1. amorphous Al65Hf35 oxide: r²SCAN+rVV10 (remark: a learned potential made the glass) clamped-ion relative permittivity 3.42, static permittivity ε_s 12.5
2. amorphous (ZnO)0.889(Al2O3)0.111: r²SCAN+rVV10 (remark: a learned potential made the glass; this method failed its lab check; its conductivities tend to be low) harmonic (Allen-Feldman) thermal conductivity at 600 K 0.831 W m⁻¹ K⁻¹
3. amorphous Ga22Ge25Te53 (at.%): r²SCAN+rVV10 (remark: a learned potential made the glass; its conductivities tend to be high) Cahill–Pohl κ_min at room temperature 0.31 W m⁻¹ K⁻¹, high-temperature amorphous limit of thermal conductivity (Cahill–Pohl) 0.32 W m⁻¹ K⁻¹, longitudinal sound speed c_L 2.70 km s⁻¹, transverse acoustic velocity 1.51 km s⁻¹
4. amorphous (TiO2)0.65(HfO2)0.35: r²SCAN+rVV10 (remark: a learned potential made the glass) Cahill–Pohl κ_min at room temperature 1.1 W m⁻¹ K⁻¹, high-temperature amorphous limit of thermal conductivity (Cahill–Pohl) 1.2 W m⁻¹ K⁻¹, longitudinal sound speed c_L 5.53 km s⁻¹, transverse acoustic velocity 2.85 km s⁻¹
5. amorphous Sb57Se43: r²SCAN with HSE06's shift (remark: a learned potential made the glass) refractive index at 1550 nm 4.447
6. amorphous Ge11As18Se29S42 (at.%): r2SCAN (remark: a learned potential made the glass) ε(0) 7.519
7. amorphous Ge35Sb32S33 (at.%): r²SCAN+rVV10 (remark: a learned potential made the glass) vibrational specific heat (harmonic, T = 500 K) 0.324 J/(g K), vibrational specific heat (harmonic, T = 600 K) 0.327 J/(g K)
8. amorphous In12Ge31Si13Se44 (at.%): r²SCAN+rVV10 (remark: a learned potential made the glass) average Z*(Ge) 1.17 e, average Z*(In) 2.70 e, average Z*(Se) -2.09 e, average Z*(Si) 1.82 e
9. amorphous C86H14 (2.165 g/cc): r²SCAN+rVV10 (remark: a learned potential made the glass) vibrational specific heat (harmonic, T = 100 K) 0.144 J/(g K), vibrational specific heat (harmonic, T = 150 K) 0.294 J/(g K), vibrational specific heat (harmonic, T = 200 K) 0.463 J/(g K), vibrational specific heat (harmonic, T = 250 K) 0.636 J/(g K), vibrational specific heat (harmonic, T = 300 K) 0.806 J/(g K), vibrational specific heat (harmonic, T = 400 K) 1.11 J/(g K)
10. amorphous Sr20Ti20O60 (at.%), interstitial C atom (C_i), mean over sites: r2SCAN (remark: the same calculation in HSE06 failed its lab check; a learned potential made the glass) (1-/3-) CTL above the VBM 3.42 eV, (2-/4-) CTL above the VBM 3.60 eV, (2+/1-) CTL above the VBM 2.80 eV, (1+/2-) CTL above the VBM 2.87 eV, (2+/2-) CTL above the VBM 2.88 eV
11. amorphous Sn33.33O66.67 (at.%), substitutional N on the O site (N_O), mean over sites: HSE06 (remark: this method missed its lab check; a learned potential made the glass) E_t − E_V, vertical transition -1 → 0 0.68 eV, E_c − E_vert(-1→0) 1.62 eV
12. amorphous (Al2O3)0.336(B2O3)0.303(MgO)0.361: r²SCAN+rVV10 (remark: a learned potential made the glass; this method failed its lab check; its conductivities tend to be low) harmonic (Allen-Feldman) thermal conductivity at 600 K 1.26 W m⁻¹ K⁻¹
13. amorphous Si29As38Se33 (at.%): r²SCAN with HSE06's shift (remark: a learned potential made the glass; this method failed a lab check: Tauc gap, between like materials) calculated Tauc gap energy E_T 1.713 eV
14. amorphous Ge16Si11P6Se67 (at.%): r²SCAN+rVV10 (remark: a learned potential made the glass) vibrational specific heat (harmonic, T = 500 K) 0.347 J/(g K), vibrational specific heat (harmonic, T = 600 K) 0.351 J/(g K)
15. amorphous (ZnO)0.625(SnO2)0.239(Ga2O3)0.074(Al2O3)0.062: r²SCAN+rVV10 (remark: a learned potential made the glass; this method failed its lab check; its conductivities tend to be low) harmonic (Allen-Feldman) thermal conductivity at 100 K 0.443 W m⁻¹ K⁻¹, harmonic (Allen-Feldman) thermal conductivity at 150 K 0.583 W m⁻¹ K⁻¹, harmonic (Allen-Feldman) thermal conductivity at 200 K 0.679 W m⁻¹ K⁻¹, harmonic (Allen-Feldman) thermal conductivity at 250 K 0.746 W m⁻¹ K⁻¹, harmonic (Allen-Feldman) thermal conductivity at 400 K 0.850 W m⁻¹ K⁻¹, harmonic (Allen-Feldman) thermal conductivity at 500 K 0.881 W m⁻¹ K⁻¹
16. amorphous Si79Al21 oxynitride with 32% N: r²SCAN+rVV10 (remark: a learned potential made the glass; this method failed its lab check; its conductivities tend to be low) harmonic (Allen-Feldman) thermal conductivity at 600 K 1.35 W m⁻¹ K⁻¹